Simulation summary

PBEsol predicts that Ti3IrAgIn3 [P-6] has an atomic volume of 18.0 Å³/atom. SevenNet-0 (machine-learned potential) gives BaLuB2O6 [R-3, No. 148] (remark: without LO-TO splitting) a highest Γ-point phonon frequency of 1068 1/cm. HSE06 predicts that NaAgH3 [I4/mmm, No. 139] has an E_f of 0.09 eV/atom. r²SCAN predicts that Ir7Zn [Fm-3m, No. 225] has a theoretical density of 20.75 g/cm³, a ⟨dNN⟩ of 2.712 angstrom, a cell parameter a of 7.672 angstrom and a mean bond length between the Zn site and its 12 nearest neighbours of 2.712 angstrom. PBEsol predicts that SrSn2Se3 [P-3m1, No. 164] has a Voigt–Reuss–Hill shear modulus of 28.81 GPa, a Hill Young's modulus EH of 72.98 GPa, a second-order elastic constant C11 of 87.26 GPa, a second-order elastic constant C12 of 26.49 GPa and a second-order elastic constant C13 of 41.04 GPa. PET-MAD-S 1.6 (machine-learned potential) predicts that Sn2Ge3S2Te3 [Cm, No. 8] (-0.5% uniaxial strain along [100]) (remark: without LO-TO splitting) has a highest Γ-point phonon frequency of 258 1/cm. r²SCAN gives Ta5NbAs2P4 [P1, No. 1] an atomic volume of 16.3 Å³/atom. r²SCAN gives cubic BaMoO3 (-3% uniaxial strain along [111]) a lowest optical phonon frequency at Γ (imaginary shown as negative) of 139.9 1/cm.